Simulation summary

We ran r2SCAN on BaCdS2 (Pnma) and found that its energy above competing phases is 17 meV/atom. When ZnGe2Se3 (P3m1) is calculated with r²SCAN+rVV10, the energy above competing phases is 87 meV/atom. We ran r2SCAN on CaP2O6 (C2/c) and found that its energy above competing phases is 14 meV/atom. When CaAlSiN3 (Cm) is calculated with r2SCAN, the energy above competing phases is 30 meV/atom. We ran r²SCAN+rVV10 on Ba2BiBrCl6 (Immm) and found that its energy above competing phases is 109 meV/atom. We ran r²SCAN+rVV10 on Tl2GeI4 (P21212) and found that its energy above competing phases is 33 meV/atom. When Ba2PbCl6 (Fmm2) is calculated with r2SCAN, the energy above competing phases is 14 meV/atom. We ran r2SCAN on SrPd2Ga (R-3m) and found that its energy above competing phases is 33 meV/atom and its states at Fermi level is 0.44 per eV per atom. We ran r2SCAN on ZnIn2SnN4 (I-42m) and found that its energy above competing phases is 20 meV/atom. We ran r²SCAN+rVV10 on AlPO4 (I-43d) and found that its energy above competing phases is 27 meV/atom. We ran HSE06 on NaScTi2O6 (Pmn21) and found that its energy above competing phases is 35 meV/atom. When NaW2O6 (I4/mmm) is calculated with r2SCAN, the energy above competing phases is -3 meV/atom and the states at Fermi level is 0.15 per eV per atom. When PbGeS3 (P21) is calculated with r²SCAN+rVV10, the energy above competing phases is 49 meV/atom. When ZrZnIn2 (P4/mmm) is calculated with r2SCAN, the energy above competing phases is 5 meV/atom and the states at Fermi level is 0.24 per eV per atom. We ran r²SCAN+rVV10 on Y2O2(O2) (P21/c) and found that its energy above competing phases is 20 meV/atom. We ran r²SCAN+rVV10 on PtBi2 (Fm-3m) and found that its energy above competing phases is 70 meV/atom.